Crystal & Space group & Case & Method & Formation energy [eV] \\
\hline
orthorhombic diiron carbide (Fe$_2$C) & Pnnm & neutral iron vacancy (V$_{\mathrm{Fe}}$), iron chemical potential at its upper limit & r2SCAN meta-GGA & 1.64 \\